Computed values

DFT-PBEsol predicts that Ag2HgSiSe3Te (#8) has a density of states within about 0.4 eV of the Fermi energy of 0.135 states/eV per atom.
HISS gives In2STe2 (I41md) a theoretical band gap E_g of 2.16 eV.
DFT-PBEsol predicts that SrHfN2 (P4/nmm) has a lowest optical-branch frequency at the BZ center (negative for an imaginary mode) of 75.64 cm-1, an average lattice thermal conductivity at 300 K of 6.146 W/m·K, a phonon thermal conductivity perpendicular to the c-axis at 300 K of 6.449 W/m·K, a lattice thermal conductivity parallel to c (300 K) of 5.541 W/m·K and a lattice thermal conductivity (κ_xx + κ_yy + κ_zz)/3 at 300 K with one isotope per element of 6.162 W/m·K.
rVV10 predicts that GeSbTe3 (R3m) (-2.4% uniaxial strain along [1-100], other dimensions held) has a lowest optical-branch frequency at the BZ center (negative for an imaginary mode) of 39.80 cm-1.
PBEsol+DMFT predicts that TaFeIrZn (#216) has a highest long-lived on-site d-electron moment in the paramagnetic (PM) phase of 0.185 μ_B, a largest instantaneous d-shell magnetic moment of 1.706 μ_B and a mass enhancement m*/m of 1.428.
DFT-HSE06 predicts that Ti2TaNi (#123) (in the Ti2MoNi lattice) has a density of states within about 0.2 eV of the Fermi energy of 0.856 states/eV per atom and a mean carrier speed at the Fermi energy of 4.522 10⁵ m/s.
PBEsol+SOC gives Gd3ScO (#221) (remark: not the ground state) a density of states within about 0.2 eV of the Fermi energy of 1.058 states/eV per atom, a maximum spin magnetic moment on a single atom of 6.817 μ_B and a maximum magnitude of the site-projected orbital moment of 0.056 μ_B.
RS-DDH predicts that RbAuF6 (#148) has a theoretical band gap E_g of 6.72 eV.
optB88-vdW predicts that TaPtGa (#194) has a ΔH_f of -0.48 eV per atom.
PET-MAD-S 1.6 (machine-learned potential) predicts that Hg3Se2Te (#44) has a lowest optical-branch frequency at the BZ center (negative for an imaginary mode) of 21.15 cm-1.
DFT-HSE06 predicts that Sc2InN3 (#164) has an average volume per atom of 11.8 Å^3/atom.
r2SCAN+SOC gives HfZr5Rh4Cu2 (#107) ((110) plane strained biaxially by +3%) a density of states within about 0.4 eV of the Fermi energy of 0.832 states/eV per atom, an E(ε) − E(0) of 11.04 meV per atom and a mean biaxial stress (tension positive) of 2.985 GPa.
PBEsol+D3 gives Sn2Si5C (#35) an average volume per atom of 20.0 Å^3/atom.
DFT-HSE06 gives RuPb2 (#140) an average volume per atom of 21.4 Å^3/atom.
PET-MAD-S 1.6 (machine-learned potential) gives Nb2Pd (#69) ((100) plane strained biaxially by +1%) an average volume per atom of 17.0 Å^3/atom.
DFT-HSE06 gives Cd4SSe2Te (R3m) (-1% biaxial strain in the (10-10) plane) a theoretical band gap E_g of 0.81 eV.
HSE06+D3(BJ) gives W2MoS5Te (#8) a theoretical direct band gap of 1.899 eV and an orientationally averaged effective hole mass (harmonic average) of 0.774 m_e.
DFT-HSE06 gives Tl2PBi (#122) (remark: doubtful: it includes the strain energy of another functional's geometry) a ΔH_f of 0.20 eV per atom.
DFT-PBEsol predicts that BaPdLiGa (R3m) (on the lattice of BaPdCuGa) (remark: without LO-TO splitting) has a highest optical phonon frequency at Γ of 398 cm-1.
PET-MAD-S 1.6 (machine-learned potential) predicts that BeZnSnSiP4 (#82) has a ΔH_f of -0.33 eV per atom.
DFT-r2SCAN gives AgCu3Al2 (#65) a theoretical band gap E_g of 0.00 eV.
DFT-HSE06 predicts that HgCd2SSe2 (Cm) has an average volume per atom of 27.9 Å^3/atom.
DFT-PBEsol gives Ga4Al2BP7 (#160) an average volume per atom of 19.0 Å^3/atom.
DFT-r2SCAN gives TiV3In2C2 (P3m1) a phonon contribution to the basal-plane electrical resistivity at 300 K of 41.01 uOhm cm, a phonon contribution to the c-axis resistivity at 300 K of 67.33 uOhm cm, an EPC constant λ of 0.266 and an electron mean free path (EMFP) at 300 K of 5.979 nm.
N12 gives HfSn2O6 (#162) (under uniaxial strain of +2.4% in the [0001] direction, other dimensions fixed) an E(ε) − E(0) of 4.671 meV per atom and an applied uniaxial stress (σ > 0 for tension) of 5.696 GPa.
DFT-PBEsol predicts that CaRu2SiGe (I4mm) has a compression modulus of 123 GPa.
DFT-PBEsol predicts that MgAu3B (#221) has a theoretical band gap E_g of 0.00 eV.
mTASK gives SrB2PtO6 (#148) ((11-20) plane strained biaxially by +2%) a theoretical band gap E_g of 3.00 eV.
DFT-r2SCAN predicts that Na2CdO2 (I4/mmm) (remark: doubtful) has an orientationally averaged effective hole mass (harmonic average) of 1.825 m_e.
DFT-HSE06 gives NiP2 (#58) a density of states within about 0.2 eV of the Fermi energy of 0.134 states/eV per atom.
DFT (LDA) predicts that SnZrCl6 (#148) has a lowest optical-branch frequency at the BZ center (negative for an imaginary mode) of 55.85 cm-1.
DFT-PBEsol predicts that Mg3PdGa2Al3 (#189) has a compression modulus of 75 GPa.